DFT results

NH$_2$ on Cl-precovered Mo(110) (5.3 Cl/nm²), simulation cell of 1.12 nm² in the surface plane
functional: rev-vdW-DF2
shortest N–Mo bond length between adsorbate and surface: 2.15 Å
N–H bond distance in the adsorbate: 1.02 Å